First-principles data

When K migration by the interstitial mechanism in WS2 (P63/mmc) (bulk 2H, charge +1) is calculated with r2SCAN (remark: r2SCAN's barrier changed by -0.36 eV from the smaller supercell to the larger, so it may not be converged in the cell's size), the migration barrier in the (0 0 1) plane is 1.50 eV. When Ni_i migration in rhombohedral LiTaO3 (q=0) is calculated with HSE06, the migration barrier in the (0 0 1) plane is 0.74 eV. We ran r2SCAN on a learned potential's paths on vacancy-mediated nickel self-diffusion in NiPdGe (P4/nmm) (path: the easiest) and found that its E_m is 1.45 eV. When vacancy-mediated cadmium self-diffusion in hawleyite (CdS) (ion charge: 2, path: the easiest) is calculated with r2SCAN on a learned potential's paths, the E_m is 0.82 eV. We ran HSE06 on a learned potential's paths on vacancy-mediated oxygen self-diffusion in Sr2Cu3O5 (Cmmm) (ion charge: -2, path: the easiest) and found that its E_m is 1.05 eV. We ran r2SCAN on Ag_i migration in zincblende AlAs (q=+1) and found that its ΔE_m for 3D migration is 0.30 eV. When Cr migration by the interstitial mechanism in Cu2O (Pn-3m) (cuprite, charge +1, unpaired electrons: 5) is calculated with r2SCAN (remark: The search reached its limit of time before it had tried every likely hop, so a lower path is likelier than usual; In HSE06, in the smaller cell, the end of a hop relaxed to below the form that HSE06's barrier counts from, so that barrier may be too low by about 0.2 eV), the ΔE_m for 3D migration is 1.14 eV. When C_i migration in wurtzite AlN (q=+2) is calculated with r2SCAN (remark: this method missed its lab check), the migration barrier in the (0 0 1) plane is 1.42 eV. When vacancy-mediated nickel self-diffusion in L12 Ni3Si (path: the easiest) is calculated with r2SCAN on a learned potential's paths, the E_m is 1.10 eV. We ran HSE06 on diffusion of magnesium-site zinc via magnesium vacancies in rocksalt MgO (q=-2) (remark: 1 of the search's elastic bands or relaxations gave no result, which could hide a lower path) and found that its ΔE_m for 3D migration is 1.97 eV and its energy of the highest saddle point for an impurity jump is 1.15 eV. When diffusion of indium-site zirconium via indium vacancies in zincblende InP (q=-2) is calculated with r2SCAN, the ΔE_m for 3D migration is 1.63 eV and the energy of the highest saddle point for an impurity jump is 0.80 eV. We ran HSE06 on a learned potential's paths on vacancy-mediated barium self-diffusion in Ba3In2O6 (I4/mmm) (ion charge: 2, path: the easiest) and found that its E_m is 1.14 eV. When Cs_i migration in Cs2UO4 (I4/mmm) (ion charge: 1, path: the easiest) is calculated with r2SCAN on a learned potential's paths, the E_m is 0.12 eV. We ran r2SCAN on H_i migration in zincblende GaSb (q=-1) and found that its ΔE_m for 3D migration is 0.91 eV. We ran r2SCAN on a learned potential's paths on vacancy-mediated lanthanum self-diffusion in La4C5 (Pbam) (path: the easiest) and found that its E_m is 1.10 eV. We ran r2SCAN on a learned potential's paths on vacancy-mediated indium self-diffusion in cubic In2O3 (ion charge: 3, path: the easiest) and found that its E_m is 1.86 eV. When vacancy-mediated fluorine self-diffusion in Rb2Bi2(SeO3)3F2 (Cm) (ion charge: -1, path: the easiest) is calculated with HSE06 on a learned potential's paths, the E_m is 0.48 eV. When Ca_i migration in CaNi2Fe(PO4)3 (Imma) (ion charge: 2, path: the easiest) is calculated with r2SCAN+U on a learned potential's paths, the E_m is 0.24 eV. We ran r2SCAN+U on a learned potential's paths on vacancy-mediated magnesium self-diffusion in majindeite (Mg2Mo3O8) (ion charge: 2, path: the easiest) and found that its E_m is 1.23 eV. When diffusion of ruthenium-site tantalum via ruthenium vacancies in hcp Ru is calculated with r2SCAN, the ΔE_m for 3D migration is 2.40 eV, the energy of the highest saddle point for an impurity jump is 1.17 eV, the E_a for diffusion is 5.13 eV, the E_f^vac is 2.89 eV and the solute-vacancy binding energy (positive = attractive) is 0.15 eV. When Pd migration by the interstitial mechanism in BN (zinc-blende, charge 0) is calculated with CCSD(T) embedded in RPA+ (remark: HSE06's own value at that k-point differs by 0.30 eV from that with the cell's usual sampling, so the defect's levels disperse or its state differs; It changes RPA+ by unusually much, and no larger region or basis confirmed that; this method missed its lab check), the ΔE_m for three-dimensional migration is 1.99 eV. We ran r2SCAN on diffusion of nickel-site germanium via nickel vacancies in orthorhombic NiSi and found that its energy barrier for migration along [0 1 0] is 2.33 eV, its energy of the highest saddle point for an impurity jump is 1.48 eV, its upper-bound migration energy E_m parallel to the (0 0 1) plane is 2.51 eV and its upper limit of the migration energy for three-dimensional diffusion is 2.59 eV. We ran r2SCAN on a learned potential's paths on vacancy-mediated cobalt self-diffusion in Co5Ge3 (C2/c) (path: the easiest) and found that its E_m is 1.59 eV. When Ca migration by the vacancy mechanism in CaGaGe (P63/mmc) (path: the easiest) is calculated with r2SCAN on a learned potential's paths, the E_m is 1.79 eV. We ran r2SCAN on a learned potential's paths on Al migration by the interstitial mechanism in Al8SbAs7 (F-43m) (charge: 3, path: the easiest) and found that its E_m is 1.20 eV. When Ta_i migration in zincblende GaP (q=+2, unpaired electrons: 3) is calculated with HSE06 (remark: If the spin changes on the way, to 1 unpaired electrons, the barrier in r2SCAN could be as low as 1.89 eV; If the spin changes on the way, to 1 unpaired electrons, the barrier in HSE06 could be as low as 2.06 eV), the ΔE_m for 3D migration is 2.25 eV. When Cs migration by the vacancy mechanism in CsCl (CsCl-type, charge -1) is calculated with HSE06 (remark: not checked against measurements), the single-hop diffusion barrier at the shortest hop distance of 4.14 Å is 0.33 eV. When vacancy-mediated fluorine self-diffusion in MgRhF6 (R-3) (ion charge: -1, path: the easiest) is calculated with r2SCAN on a learned potential's paths, the E_m is 0.67 eV. When F migration by the vacancy mechanism in Ga2O3 (β-phase, on O's site, paired with a vacancy of O, charge +1) is calculated with r2SCAN (remark: this method missed its lab check), the migration energy barrier in the [0 1 0] direction is 3.37 eV. We ran r2SCAN on diffusion of arsenic-site phosphorus via arsenic vacancies in zincblende GaAs (q=+1) (remark: this method missed its lab check) and found that its ΔE_m for three-dimensional migration is 2.58 eV. We ran HSE06 on Br_i migration in diamond-cubic C (q=+1) (remark: not checked against measurements) and found that its ΔE_m for three-dimensional migration is 5.53 eV. We ran HSE06 on Ta_i migration in diamond-cubic Ge (q=+1, unpaired electrons: 2) and found that its ΔE_m for 3D migration is 1.13 eV.